First-principles data

At the r2SCAN+rVV10 level, the band of the O-H stretch of OH bonded to Hf (the lower in wavenumber of 2 such; one mode per cell) at the reacting site after the step O-H* + O-Hf(OH)3* → (O)2Hf(OH)2* + H2O (earlier: HfCl4 binds at O-H and loses Cl as HCl, then H2O replaces the grafted group's Cl with OH, releasing HCl (three times)) on amorphous SiO2 slab bearing 4.1 OH per square nanometer of surface (cell covering 1.5 square nanometres) (remark: not checked against measurements; one small patch, and a learned potential made the glass; the product may have lower forms) shows an IR intensity per cell with the field normal to the surface of 4.2 km/mol.

At the r2SCAN-D4//ωB97X-D3(BJ) level, the gas-phase oxidative addition Ir(C2H4)(acac) + CH3OH → IrH(C2H4)(CH3O)(acac) (acac: acetylacetonate) (remark: the same calculation in ωB97M-V missed its lab check on transition metals' reaction enthalpies) shows a molar reaction enthalpy Δ_rH at T = 298 K of -139.5 kJ mol⁻¹.

According to r²SCAN, a nitrogen interstitial in baddeleyite (ZrO2) (μ_tot(q = +3) = 0 μB, μ_tot(q = +2) = 1 μB) (remark: the host also self-traps holes; such barriers missed their lab check, and real ones can be far lower) has a classical hole capture barrier at charge +2 from the configuration coordinate diagram of 0.08 eV and a non-radiative hole-capture barrier by Marcus theory, starting from charge state +2 of 0.09 eV.

At the r2SCAN+rVV10 level, an MFM capacitor at V = 0 (film: Pca21 Hf0.5Zr0.5O2 (001), both electrodes: TiN (111) with Ti termination) (8 cation planes thick, ordered alloy, rock-salt TiN strained to fit the film, abrupt single-domain model, polarization counted from cubic fluorite, polarized from bottom to top, with one O moved from the film's outermost layer into the electrode at the top interface, one per 79 Å², neutral cell) (remark: this method missed its lab check; an electrode reconstructed; the defect may be spread over several sites; the film became distorted at an interface) shows a reaction energy for oxygen transfer from the film into the electrode of 0.32 eV.

According to r²SCAN, an O atom (bonded to 4 Zn; 3.81 Å from the defect) at an O vacancy (charge +2; the missing O was bonded to 1 Ga and 2 Zn; nearest metals Zn at 2.4 Å, Ga at 2.4 Å, Zn at 3.0 Å, Zn at 3.2 Å and Zn at 3.5 Å) in amorphous Ga-Zn mixed oxide with a molar Ga-to-Zn ratio of 1:2 (remark: such values missed their lab check; a learned potential made the glass) has a ¹⁷O quadrupole coupling C_Q (eQV_zz/h) of 4.50 MHz and a quadrupolar asymmetry parameter η_Q of 0.55.

At the PBEsol on r2SCAN geometries level, amorphous Si3N4 with one added Cd atom (0 charge state, average over supercells) (remark: not checked against measurements; a learned potential made the glass; the guest binds to a flaw of the glass in some cells; a lower path may be missing) shows an E_m for migration 10 Å away from the lowest-energy site of 4.59 eV.

At the HSE06 level, interstitial F in cubic Sc2O3 in Ia-3 (remark: the guest may have taken a host atom's site; this charge state isn't settled) shows a closest fluorine–scandium distance, charge state +3 of 2.12 Å.

At the HSE06 on r2SCAN geometries level, a Ga atom (bonded to 4 O; 2.76 Å from the defect) at interstitial H (charge -1; as a hydroxyl; nearest metals Zn at 2.3 Å, Zn at 2.7 Å, Zn at 2.7 Å, Ga at 2.8 Å and In at 2.8 Å) in In-Ga-Zn oxide (amorphous, 1:1:4 metal atomic ratio) (remark: such values missed their lab check; a learned potential made the glass; metals trap two of the electrons, and in HSE06 such forms are almost never as stable as charge +1; includes a lasting rearrangement of the glass; the sign means little, as η is near 1) shows a ⁷¹Ga quadrupolar coupling constant C_Q of -6.1 MHz.

At the r²SCAN level, an interstitial Ag impurity in hydrogenated silicon nitride dielectric (amorphous SiN:H, [H] = 20 at.%) (0 charge state, average over supercells) (remark: the glass is a bond-switching model) shows an atoms-in-molecules charge of Ag in the pre-migration state of 0.21 e, a total magnetic moment in the initial state of migration of 1 μB, a NN distance of Ag (initial state, IS, of the migration path) of 2.34 Å and a network deformation energy of the glass in the initial configuration of the diffusion hop of 0.98 eV.

According to r2SCAN on HSE06 geometries, a tantalum-on-hafnium substitution neighboring a strontium-on-hafnium substitution in o-HfO2 in Pca2_1 (charge -2, spin 1/2, about C1 symmetry, nucleus: O with 1 Ta at 2.05 Å and 2 Hf at 2.12 to 2.16 Å, 2.05 Å from the atom with the most spin) (remark: the electron may be partly the host's own) has a C_Q(¹⁷O) of 2.42 MHz and an atomic spin population (Voronoi partitioning) of 0.042 electrons.

According to PBEsol ΔSCF on r2SCAN+rVV10 geometries, an O atom (bonded to H and C; donating an H bond to S) of intact adsorbed acetic acid on bare zinc-blende ZnS(110) (adsorption density 0.82 nm⁻²) (remark: its lab check passed, but had no case like this) has an O 1s core-level binding energy (CLBE, from the surface's pre-adsorption vacuum level, aligned to one measured peak) of 539.32 eV.

At the rev-vdW-DF2 level, the reaction Al(C2H5)2(Cp)* → Al(C2H5)2* + (Cp)* on Al-terminated θ-CuAl2(001) (remark: this method missed its lab check; an adsorbate's ring lies on the surface, and has nearly left its metal) shows an energy barrier for the surface reaction from the adsorbed initial state of 0.25 eV.

According to transition-state theory on rev-vdW-DF2//r2SCAN+rVV10, the etch step (*Ge)2(*GeH)Ge(SH) + HF(g) → (*Ge)2(*GeH)GeF + H2S(g) (HF replacing SH) on Ge(100)-(2×1), with one SH and one H on each dimer, and every SH on the same side of the row (at the Ge that starts bonded to S at 2.27, Ge at 2.45, Ge at 2.46 and Ge at 2.51 Å, whose 2.27 Å bond breaks, 1.28 nm² cell) (remark: r2SCAN+rVV10 missed its lab check on barriers) has a log10 of the reaction rate per free site in s⁻¹ from the gas phase at 1 Torr and 25 °C of -6.4, a log10 of the reaction rate per free site in s⁻¹ from the gas phase at 1 Torr and 250 °C of -2.5, a log10 of the reaction rate per free site in s⁻¹ from the gas phase at 1 Torr and 600 °C of -0.3, a log10 of the rate constant in s⁻¹ for reaction from the adsorbed state at 25 °C of -3.6, a log10 of the rate constant in s⁻¹ for reaction from the adsorbed state at 250 °C of 3.3 and a log10 of the rate constant in s⁻¹ for reaction from the adsorbed state at 600 °C of 7.0.

At the r2SCAN+rVV10 level, a free-standing (011) slab of monoclinic (P21/c) Hf0.5Zr0.5O2 with 8 cation layers (Hf/Zr alternating plane by plane, coverage of 1 added O (as peroxide) per 38 Å² on each face) (remark: not checked against measurements) shows an average bond length of 2-fold coordinated O at the surface with the higher vacuum level of 1.96 Å, an average Bader charge of O bonded to 2 cations at the surface with the higher vacuum level of -1.20 e, an average bond length of 3-fold coordinated O at the surface with the higher vacuum level of 2.10 Å, an average Bader charge of O bonded to 3 cations at the surface with the higher vacuum level of -1.32 e, a mean bond length of peroxide O bound to 1 cation (at the face with the higher vacuum level) of 2.04 Å and a mean Bader charge of peroxide O bound to 1 cation (at the face with the higher vacuum level) of -0.60 e.

At the optB88-vdW on rev-vdW-DF2 geometries level, an ordered monolayer of the alkene C6H12 (C-H* + R-CH=CH2 → C-CH2CH2R*, R = butyl) on diamond(111), with one H on each top C atom (5.21 molecules per nm², 2 per cell) (remark: this kind of calculation missed its lab check; such changes were mostly too negative) shows a work function shift ΔΦ on coating (vacuum-level step, excluding band bending) of -0.44 eV.

At the B3LYP-D4/C-PCM level, the fourth transition state in the aqueous cleavage of the Si-O bond of SiF3-OZr(OH)3 (a cluster model of a silicate of Zr) by HF with H3O⁺ (3 further explicit waters, etchant at 1 mol/L, its parts already together, associative path; at this point: Si-O breaks and H transfer) shows an internuclear distance of the scissile Si–O bond to the leaving group of 2.697 Å and an imaginary frequency magnitude of 70 cm⁻¹.

According to r²SCAN, an O atom (bonded to 3 In and 1 Zn; 3.78 Å from the defect) at an O vacancy holding one H (charge -1; as H on metal; the missing O was bonded to 2 In and 1 Ga; nearest metals In at 2.0 Å, In at 2.1 Å, Ga at 2.1 Å, Zn at 2.7 Å and Zn at 3.2 Å) in In-Ga-Zn oxide (amorphous, 2:1:1 metal atomic ratio) (remark: such values missed their lab check; a learned potential made the glass; it may ionize in a larger cell; metals trap two of the electrons, and in HSE06 such forms are almost never as stable as charge +1) has a ¹⁷O quadrupole coupling C_Q (eQV_zz/h) of -2.06 MHz and a quadrupolar asymmetry parameter η_Q of 0.84.

At the r²SCAN level, boron diffusion along the (11-21)[1-100] symmetric tilt grain boundary in hexagonal close-packed ruthenium (remark: this method missed its lab check) shows a [1-100] diffusion activation energy, migration plus any defect formation of 1.13 eV, a [11-2-6] diffusion activation energy, migration plus any defect formation of 1.32 eV, a minimum activation energy over directions, referenced to bulk diffusion of -0.63 eV and an activation energy of the triple product sδD_gb minus that of bulk diffusion (easiest direction) of -0.98 eV.

At the optB88-vdW//rev-vdW-DF2 level, the reaction SiN(C(CH3)(NCH3))(CH3)* → Me-amd* + Si* on Co/Si-terminated CoSi2(110) (Me-amd: N,N'-dimethylacetamidinate) (remark: the same calculation in rev-vdW-DF2 missed its lab check) shows an energy barrier for the surface reaction from the adsorbed initial state of 0.57 eV.

At the r2SCAN molecular dynamics level, one impact of a neutral 25 eV Ne atom on rearranged a-Si3N4 + F + NH system (normal incidence at 0 K, aimed 0.1 Å off the highest Si, the path missing an F 0.6 Å above the top by 0.69 Å and an Si 0.8 Å below the top by 0.10 Å) (remark: not checked against measurements; one trajectory, not a mean; a learned potential made the glass) shows an outgoing kinetic energy of the scattered neon projectile of 0.81 eV, a retained energy fraction of reflected Ne of 3.2 %, an exit angle of the scattered Ne from the surface normal of 9 degrees and a scattering angle θ of reflected neon (from the direction of incidence) of 171 degrees.

At the r²SCAN level, S on Si's site next to Se on Si's site in diamond cubic Si in Fd-3m (net spin 1 μB at charge +1 and 0 μB at charge 0) (remark: depends on the cell's size; such values missed their lab check) shows an emission linewidth at 0 K for electron capture by the +1 charge state of 0.04 eV and a spectral width of the emission at T = 0 K (h⁺ capture, initial q = 0) of 0.04 eV.

At the r2SCAN on r2SCAN+rVV10 geometries level, a C atom (bonded to 3 H and Si; one of 6 alike) of intact adsorbed SiMe3(NHSiMe3) on bare hexagonal La2O3(0001) surface (adsorption density 0.83 nm⁻²) shows a ground-state QTAIM charge of C of -0.72 e and a range of initial-state C 1s core-level shifts among like atoms (max − min) of 0.25 eV.

According to DD-r2SCAN + one-dimensional multiphonon theory with HSE06 coupling, C on Si's site next to a vacancy of Ge in zinc-blende SiGe in F-43m (an ordered alloy, net spin 1 μB at charge -1 and 0 μB at charge -2) (remark: the same atoms are lower as another defect; from an extrapolated curve; other routes probably dominate; such values missed their lab check badly, and real capture can be far faster) has a σ_p(T = 300 K) for direct multiphonon capture of a hole at a defect of charge -2 of 3.2e-21 cm².

At the r²SCAN level, helium interstitial migration in Ti2N in P4_2/mnm (He at the maximum of the energy profile for [001] diffusion, with 4 Ti and 1 N as neighbors) shows a lower local-mode energy ħω_⊥ of helium transverse to the path (frozen host) of 44 meV and an upper local-mode energy ħω_⊥ of helium transverse to the path (frozen host) of 71 meV.